[GW (G0W0@HSE06)] trigonal La2SSeH2 (P-3m1), with the lattice vectors of Y2SSeH2: theoretical band gap = 3.43 eV
[GGA-PBEsol] indium nitride (InN), (10-10)-plane biaxial strain: -1.5%: theoretical band gap = 0.00 eV [experiment: unstrained InN (P63mc): band gap = 0.7 eV (300 K, direct)]
[r2SCAN-L] tetragonal cesium gold iodide (Cs3AuI2) (I4/mmm), with the lattice vectors of Rb3AuI2: theoretical band gap = 2.91 eV
[GW (G0W0@r2SCAN)] InAlP2 (P3m1), -1.5% uniaxial strain along [0001]: theoretical band gap = 2.38 eV [experiment: Al0.5In0.5P (alloy, F-43m): smallest direct gap = 2.61 eV (film, 6e+17 carriers per cm³, p-type cladding layer in laser structure, photoreflectance)]